First-principles data

[r2SCAN] Al1 Ge1 W1 [Fdd2]: elastic tensor component C11 = 393 GPa, elastic tensor component C12 = 123 GPa, elastic tensor component C13 = 71.8 GPa, elastic tensor component C22 = 428 GPa, elastic tensor component C23 = 97.3 GPa, elastic tensor component C33 = 323 GPa
[r2SCAN] Fe1 Hf5 Rh4 [P4/mmm]: cell volume per atom = 17.0 Å^3/atom
[r2SCAN] As1 Hf2 Zn1 [P21/m]: ε_2 at 0.5 eV excluding the intraband (Drude) term = 31, ε_2 at 0.75 eV excluding the intraband (Drude) term = 21, ε_2 at 1 eV excluding the intraband (Drude) term = 21, ε_2 at 1.25 eV excluding the intraband (Drude) term = 20, ε_2 at 1.5 eV excluding the intraband (Drude) term = 21, ε_2 at 2 eV excluding the intraband (Drude) term = 18
[r2SCAN] Cl6 In1 Li1 Mg1 [P-31c]: electron DOS mass m_de = 0.88 m_0, effective density of states in the conduction band at room temperature = 2.1e+19 cm⁻³, spacing of the two lowest CBs = 0.15 eV, effective hole mass = 4.0 m_0, hole DOS mass m_dh = 8.2 m_0, valence band effective density of states N_v at room temperature = 5.9e+20 cm⁻³
[r2SCAN shifted to the HSE06 gap] Ag1 Cr1 S4 Zr1 [Imma]: calculated energy difference ΔE (absorption onset minus band gap) = 0.09 eV, direct absorption onset at α = 10 μm⁻¹ = 2.17 eV, direct contribution to the absorption coefficient at 589 nm = 7.2 per μm, ideal solar cell efficiency η (thickness L = 0.5 μm, direct absorption) = 29.6 %
[r2SCAN+rVV10] K3HCl2 [Immm]: K 3p orbital occupancy per atom = 6.0, band center ε_3p − E_VBM of occupied K states = -12.83 eV, H 1s orbital occupancy per atom = 1.6, band center ε_1s − E_VBM of occupied H states = -0.21 eV, Cl 3p orbital occupancy per atom = 5.8, band center ε_3p − E_VBM of occupied Cl states = -2.51 eV
[r2SCAN] B4 W3 Y1 [Pmm2]: elastic tensor component C44 = 171 GPa, elastic tensor component C55 = 165 GPa, elastic tensor component C66 = 214 GPa
[r2SCAN] CdCrPuO6 [P-31c]: Cr spin moment magnitude (with SOC) = 2.12 μB, Pu spin moment magnitude (with SOC) = 1.49 μB, net spin magnetic moment including spin–orbit interaction = 3.91 μB per formula unit
[r2SCAN] Ag3 F4 [P63/m] (remark: metallic, and in good metals electrons carry most of the heat): bulk-to-shear modulus ratio = 10.8, P-wave velocity V_P = 3.48 km/s, transverse elastic wave velocity v_t = 1.00 km/s, average speed of sound = 1.14 km/s, Debye temperature θ_D = 137 K, κ_L,min = 0.49 W/(m K)
[r2SCAN] Al4 Cu2 Sc5 [Pbam]: unscreened Drude plasma energy = 2.74 eV, lowest of the three principal unscreened plasma energies = 1.42 eV, lowest-energy plasmon = 14.09 eV, quasi-static Q_LSPR (−ε_1/ε_2) at 633 nm = 0.03, solar absorptance of an opaque sample = 42 %, VLT (10 nm film) = 23 %
[r2SCAN] Co1 La2 Sn2 [C2/m]: formation energy from the elements = -0.61 eV/atom
[r2SCAN] Au3 Rh2 Zr3 [P-62m]: shear modulus μ = 60.8 GPa, Young's modulus = 161 GPa, Poisson's ratio = 0.33, mass density = 12.1 g/cc, incompressibility K = 155 GPa, A_U = 0.06
[r2SCAN+U] Ba1 F6 Mn1 Na2 [R3]: electron effective mass = 0.56 m_0
[r2SCAN] Bi1 Ta1 Ti6 [Amm2]: Fermi-level DOS including spin-orbit effects = 0.88 per eV per atom
[r2SCAN] Hf3 Pd12 Y1 [P4/mmm]: Fermi-level density of states = 0.091 per eV per atom
[r2SCAN+U+rVV10] Br1 Cl2 K1 Mn1 [P4/mmm]: K 3p orbital occupancy per atom = 6.0, band center ε_3p − E_VBM of occupied K states = -12.24 eV, Mn 3d orbital occupancy per atom = 5.2, band center ε_3d − E_VBM of occupied Mn states = -2.57 eV, Br 4p orbital occupancy per atom = 5.7, band center ε_4p − E_VBM of occupied Br states = -1.45 eV